With r²SCAN, we obtain for the In<sub>3</sub>Ir<sub>2</sub>Sc<sub>3</sub> (10-10) surface (space group P-62m) (slab thickness = 6.4 Å) a mean nearest-neighbour distance of 2.680 angstrom, a separation of the film's two opposite outermost atomic planes of 5.128 angstrom and a shortest interatomic distance of 2.588 angstrom.